Simulation summary

With r2SCAN meta-GGA, we obtain for substitutional Ge on the O site (Ge_O) in cubic IrO₂ (space group Pa-3, cubic) (1 in every 32 substituted) (remark: doubtful) a ΔE_sub of 3.94 eV.
Calculations on substitutional Au on the Hf site (Au_Hf) (13-fold site) in tetragonal Hf₃Te₂ (space group I4/mmm, tetragonal) (1 in every 15 substituted) with MACE-MPA-0 (machine-learned potential) (remark: doubtful: it includes the strain energy of another functional's geometry) yield a ΔE_sub of 0.86 eV.
Calculations on substitutional Ta on the vanadium site (Ta_V) (site 2 of 3) in monoclinic O₈SnV₃ (space group P2, monoclinic) (1 in every 6 substituted) with r²SCAN+D3(BJ) (remark: doubtful: it includes the strain energy of another functional's geometry) yield a ΔE_sub of -1.82 eV.
Calculations on Hf substituting for Sc (site 2 of 3) in Sc5SeS5 (space group P-1) (1 in 15) with r2SCAN meta-GGA yield a ΔE_sub of 1.48 eV.
Calculations on Pb substituting for Zn in ilmenite-type ZnGeO3 (space group R-3) (1 in 8) with r²SCAN+rVV10 yield a ΔE_sub of 2.94 eV.
With HSE06 hybrid DFT, we obtain for Fe substituting for Al (site 1 of 3) in In3Al3NP5 (space group P3m1) (1 in 9) (remark: doubtful: it includes the strain energy of another functional's geometry) a ΔE_sub of 1.87 eV.
Calculations on Ru substituting for Rh in CrRh3 (space group Pm-3m) (1 in 24) with PET-OMat-S (machine-learned potential) yield a ΔE_sub of 0.31 eV.
Calculations on substitutional Ta on the Sc site (Ta_Sc) in orthorhombic Sc₂Si₃ (space group Fdd2, orthorhombic) (1 in every 12 substituted) with rev-vdW-DF2 (remark: doubtful: it includes the strain energy of another functional's geometry) yield a ΔE_sub of 1.21 eV.
Calculations on substitutional F on the N site (F_N) in pyrite-type GeN₂ (space group Pa-3, cubic) (1 in every 16 substituted) with r²SCAN+D3(BJ) yield a ΔE_sub of -1.02 eV.
With PET-OMat-S (machine-learned potential), we obtain for In substituting for Si (6-fold site) in HfGe2Si3N8 (space group C2/m) (1 in 6) a ΔE_sub of 4.21 eV.
Calculations on Te substituting for Br (2-fold site) in InCdBr3 (space group Pnma) (1 in 24) with r2SCAN meta-GGA yield a ΔE_sub of 1.89 eV.
Calculations on substitutional Ga on the Cd site (Ga_Cd) (site 1 of 6) in rhombohedral Cd₆S₂Se₅Zn (space group R3m, rhombohedral) (1 in every 24 substituted) with BEEF-vdW (remark: doubtful: it includes the strain energy of another functional's geometry) yield a ΔE_sub of 0.51 eV.
Calculations on a Rb dopant on a K site (next to 6 Bi and 8 K) in K₅AuBi₂ (space group #166) (1 out of 20) with DFT (PBEsol) yield a ΔE_sub of 0.00 eV.
Calculations on substitutional Ge on the Pb site (Ge_Pb) (6-fold site) in shandite-type Pb₂Pd₃Se₂ (1 in every 8 substituted) with rev-vdW-DF2 (remark: doubtful: it includes the strain energy of another functional's geometry) yield a ΔE_sub of 0.57 eV.
Calculations on Zn substituting for B in LiBC (space group P63/mmc) (1 in 18) with DFT-LDA (remark: doubtful: it includes the strain energy of another functional's geometry) yield a ΔE_sub of 5.05 eV.
Calculations on substitutional La on the Y site (La_Y) (site 2 of 4) in orthorhombic CuSn₈Y₄ (space group Pmm2, orthorhombic) (1 in every 8 substituted) with r²SCAN+rVV10+SOC (remark: doubtful: it includes the strain energy of another functional's geometry) yield a ΔE_sub of -0.02 eV.